Simulation summary

crystal	space group	theory	atomic volume [Å^3/atom]
CrFe3	Immm	r²SCAN	11.8